DFT results

formula	space group	theory	shear modulus of elasticity [GPa]	E [GPa]
rhombohedral Mg<sub>7</sub>Sn<sub>2</sub>Bi<sub>2</sub>	R-3m	r2SCAN meta-GGA	23	59
rhombohedral Ba<sub>2</sub>Ge<sub>4</sub>Te<sub>3</sub>Se<sub>7</sub>	R32	r²SCAN+rVV10	15	37
tetragonal Ni<sub>8</sub>Cu	I4/mmm	r2SCAN meta-GGA	95	249
orthorhombic PdBr<sub>2</sub>	Pnma	r2SCAN meta-GGA	4	10
Fe2Ga3N5	Cmc21	r2SCAN meta-GGA	86	225
rhombohedral TaW<sub>2</sub>C<sub>2</sub>	R-3m	r2SCAN meta-GGA	153	400
tetragonal Mg<sub>4</sub>FeO<sub>5</sub>	I4/m	r²SCAN+U	118	286
MgTi5B4N4	R-3m	r2SCAN meta-GGA	194	462
AlMoO4	C2/m	r2SCAN meta-GGA	147	370
YHf2N	P63/mmc	r2SCAN meta-GGA	55	141
orthorhombic Fe<sub>4</sub>As<sub>2</sub>O<sub>9</sub>	Pbam	r²SCAN+U	46	119
monoclinic CsGa<sub>3</sub>S<sub>5</sub>	P2<sub>1</sub>/c	r²SCAN+rVV10	15	37
perovskite GdScO<sub>3</sub>	-	r2SCAN meta-GGA	88	228
rhombohedral In<sub>6</sub>MoO<sub>12</sub>	R3	r2SCAN meta-GGA	63	166
CrMnCo4GaSn	P4/mmm	r2SCAN meta-GGA	96	245
RhBi3	Im-3	r2SCAN meta-GGA	41	104
hexagonal SnAs	P6<sub>3</sub>/mmc	r2SCAN meta-GGA	44.5	110
Hf2TaC2P	P63mc	r2SCAN meta-GGA	160	389
TiIr2Zn	Fm-3m	r2SCAN meta-GGA	119	308
Cu2AuTaTe4	P-42m	r2SCAN meta-GGA	21	52
thiospinel MgZr<sub>2</sub>S<sub>4</sub>	-	r2SCAN meta-GGA	22	60
hexagonal TaRu<sub>7</sub>	P-6m2	r2SCAN meta-GGA	165	422
cubic Cs<sub>4</sub>Si<sub>4</sub>Te<sub>3</sub>Se<sub>7</sub>	P2<sub>1</sub>3	r²SCAN+rVV10	4	12
tetragonal MgSnTe<sub>2</sub>	P4/mmm	r²SCAN+rVV10	31	76
trigonal K<sub>3</sub>Bi<sub>2</sub>ScS<sub>6</sub>	P-3m1	r²SCAN+rVV10	29	72
tetragonal LiFe<sub>2</sub>Rh<sub>2</sub>IrO<sub>8</sub>	P4<sub>3</sub>2<sub>1</sub>2	r²SCAN+U	59	159
tetragonal HfTi<sub>2</sub>Cu	P4/mmm	r2SCAN meta-GGA	36	97
WMoSe2S2	P-6m2	r²SCAN+rVV10	39	95
orthorhombic Ra<sub>2</sub>GeO<sub>4</sub>	Pnma	r2SCAN meta-GGA	23	62
CoAlB2O6	C2/c	r²SCAN+U	197	480
Sc<sub>2</sub>InC MAX phase	-	r2SCAN meta-GGA	61	150
tetragonal La<sub>2</sub>InO<sub>2</sub>	I4/mmm	r2SCAN meta-GGA	31	79